crystal, symmetry, functional, result
triclinic Li₃Lu₂Cl₉, "P1, triclinic", r2SCAN+rVV10, formation energy -2.40 eV/atom
Cs2Rb2KF5, P42/m, an optimally tuned hybrid (PBE-based), tuned share of exact exchange at short range 42.8 %; spread of the Wannier function that it's tuned on 1.29 Å²
cubic BaBeO₂, "Fd3̄m, cubic", hybrid DFT (HSE06), magnetic moment 0.00 μB/atom
triclinic KPbVO₄, "P1̄, triclinic", "a learned potential, which relaxed it where DFT didn't", "volume, as a learned potential alone relaxes it 16.45 Å³ per atom; formation energy, as a learned potential alone relaxes it -2.094 eV per atom; energy above rivals, as a learned potential alone relaxes it 19 meV per atom"
triclinic Mg₃Mn₅O₁₂, "P1, triclinic", DFT-PBE, magnetic moment 0.00 μB/atom
tetragonal CsGaCl₄, "I4̄, tetragonal", hybrid DFT (HSE06), theoretical band gap 6.05 eV
trigonal MgCd₂O(OH)₄, "P3̄m1, trigonal", r2SCAN+D3, formation energy -1.46 eV/atom
tetragonal Ba₅Pb₃, "I4/mcm, tetragonal", DFT (r2SCAN), magnetic moment 0.00 μB/atom